4H-carborundum, defect pair of a Sc-for-Si substitution and a Cl-for-C substitution (Sc_Si–Cl_C), 4H polytype, charge -1, spin 1/2, on the hexagonal site of C and the quasi-cubic site of Si, about C1 symmetry, nucleus: C with 4 Si at 1.84 to 1.90 Å, 1.84 Å from the atom with the most spin by r2SCAN on HSE06 geometries → atomic spin population (Voronoi partitioning) 0.027 electrons
polar orthorhombic hafnium(IV) oxide [Pca2₁], defect pair of a N-for-O substitution and a C-for-O substitution (N_O–C_O), charge 0, spin 1/2, on the O site with 4 Hf at a mean 2.18 Å and the O site with 4 Hf at a mean 2.18 Å, about C1 symmetry, nucleus: Hf with 6 O at 2.02 to 2.22 Å and 1 N at 2.41 Å, 3.62 Å from the atom with the most spin by PBEsol on HSE06 geometries (remark: the electron may be partly the host's own) → atomic spin population (Voronoi partitioning) 0.027 electrons
zincblende gallium monophosphide, Cu-for-Ga substitution (Cu_Ga), charge -1, spin 1/2, about C1 symmetry, nucleus: Ga with 4 P at 2.36 to 2.38 Å, 3.75 Å from the atom with the most spin, mean of 2 alike by DD-PBE0 on HSE06 geometries → atomic spin population (Voronoi partitioning) 0.017 electrons
HfZrO₄ (hafnium zirconate) [Pc], defect pair of an Y-for-Zr substitution and a Sc-for-Hf substitution (Y_Zr–Sc_Hf), polar orthorhombic phase, Hf and Zr in alternate (001) planes, charge -1, spin 1/2, about C1 symmetry, nucleus: Sc with 7 O at 2.11 to 2.33 Å, part of the defect, 2.12 Å from the atom with the most spin by PBEsol on HSE06 geometries (remark: this charge is never the stable one) → atomic spin population (Voronoi partitioning) -0.010 electrons